DFT results

- laitakarite (Bi4Se3) [R-3m], +1% biaxial strain in the (0001) plane: rVV10 lowest zone-centre optic mode frequency (negative when imaginary) 25.36 1/cm
- cubic Ca₃AlO [Pm3̄m]: v2-sregTM density of states N(E) averaged over approximately E_F ± 0.2 eV 0.700 states/eV per atom